*Al(C2H5)Cl2 → *Al(C2H5)Cl + *Cl on the Al/Ru-terminated RuAl(110) facet by harmonic transition-state theory on r²SCAN+rVV10//rev-vdW-DF2 (remark: the same calculation in rev-vdW-DF2 missed its lab check on barriers; the saddle is mainly another motion than the bond's breaking; the slab's lower magnetic state isn't used) -> log10 of the forward rate constant in s⁻¹ (200 °C) 10.3, log10 of the forward rate constant in s⁻¹ (300 °C) 10.8, log10 of the forward rate constant in s⁻¹ (400 °C) 11.2, log10 of the backward rate constant in s⁻¹ (300 °C, per site at unit coverages) 11.8, log10 of the reaction probability per collision from the gas (300 °C) 0.0
Ga-Zn-O in the amorphous phase (Ga:Zn at. ratio 5:1), Zn atom (bonded to 4 O; 2.84 Å from the defect) at an O vacancy with one H 2.4 Å away (charge -1; as H on metal; the missing O was bonded to 3 Ga; the metals nearest to the vacant site are Ga at 1.5 Å, Ga at 1.7 Å, Ga at 2.1 Å, Ga at 3.1 Å and Zn at 3.4 Å) by HSE06 on r²SCAN geometries (remark: such values missed their lab check; a learned potential made the glass; metals trap two of the electrons) -> quadrupole coupling C_Q of ⁶⁷Zn -17.5 MHz
H-Si(110) surface with each top Si atom singly terminated, etch step (*Si)(*SiH)2Si(OH) + HF(g) → (*SiH)2SiF(OH) + *SiH (HF breaking the Si-Si back bond), 1.25 nm² slab model by RPBE//r²SCAN+rVV10 (remark: r2SCAN+rVV10 missed its lab check on barriers) -> activation barrier (from the adsorbed state) 2.03 eV, transition-state energy (relative to the separated reactants) 1.80 eV, reverse barrier 2.45 eV
Pt (Fm-3m), substitutional Sn (Pt site) at the 1/2⟨110⟩ dislocation of 60° character, slip vector 1/2⟨110⟩ on (111), line sense along ⟨110⟩, one defect per 8.3 Å of dislocation length by DFT-PBEsol (remark: the same calculation in r2SCAN missed its lab check in other metals) -> binding energy to the dislocation (positive if they attract) 0.53 eV